crystal & space group & case & functional & remark & result \\
\hline
Bi$_2$S$_3$ & No. 166 & - & DFT-r2SCAN & doubtful: the average over energy may be far from the value at the Fermi level itself, and can even change the other way & average DOS within approximately ±0.2 eV of the Fermi level 0.172 states/eV per atom \\
Ru2CoSi & F-43m & - & DFT-PBEsol & - & average DOS within approximately ±0.2 eV of the Fermi level 1.403 states/eV per atom; average band velocity magnitude at E$_F$ 2.080 10⁵ m/s; spin polarization around the Fermi energy -19.54 %; largest atomic spin magnetic moment 1.341 μB \\
Ag$_2$Al$_2$CaMg & No. 164 & - & DFT-r2SCAN & - & average DOS within approximately ±0.2 eV of the Fermi level 0.384 states/eV per atom \\
TiNb3Ga4 & Pmm2 & +1% biaxial strain in the (001) plane & DFT-r2SCAN & - & average DOS within approximately ±0.2 eV of the Fermi level 0.401 states/eV per atom; strain energy 3.073 meV atom⁻¹; mean biaxial stress (tension positive) 2.925 GPa \\
Au$_5$Ta & No. 123 & uniaxial strain ε = +1.5% along [100] & DFT-PBEsol & - & average DOS within approximately ±0.2 eV of the Fermi level 0.443 states/eV per atom; strain energy 1.247 meV atom⁻¹; uniaxial stress (tension positive) 1.568 GPa \\
CoSi$_2$ & No. 191 & - & DFT-HSE06 & - & average DOS within approximately ±0.2 eV of the Fermi level 0.552 states/eV per atom; average band velocity magnitude at E$_F$ 6.050 10⁵ m/s \\
CaGa$_2$PdZn & No. 119 & under an applied pressure of 2.5 GPa & DFT-PBEsol & - & average DOS within approximately ±0.2 eV of the Fermi level 0.451 states/eV per atom \\
AgCu$_7$ & No. 225 & - & WC & - & average DOS within approximately ±0.2 eV of the Fermi level 0.318 states/eV per atom \\
Al$_4$CeGa$_2$Ir & No. 123 & in the CeIrAl$_4$Si$_2$ lattice & DFT-r2SCAN & doubtful: a missing or small moment may come from starting with too little spin, or none & average DOS within approximately ±0.2 eV of the Fermi level 0.647 states/eV per atom \\
AsCoO$_6$Sr$_2$ & No. 87 & - & DFT (LDA) & not the ground state & average DOS within approximately ±0.2 eV of the Fermi level 0.609 states/eV per atom; spin polarization around the Fermi energy -63.31 %; largest atomic spin magnetic moment 2.572 μB \\
Mg$_2$O$_6$ScW & No. 12 & - & DFT-r2SCAN & doubtful: a missing or small moment may come from starting with too little spin, or none & average DOS within approximately ±0.2 eV of the Fermi level 0.412 states/eV per atom \\
Ge$_2$Mg & No. 191 & - & DFT-HSE06 & doubtful: it relaxed to a cell whose proportions differ from the given one's by over 8% & average DOS within approximately ±0.2 eV of the Fermi level 0.345 states/eV per atom; average band velocity magnitude at E$_F$ 13.14 10⁵ m/s; ΔE relative to R-3m 142.7 meV atom⁻¹ \\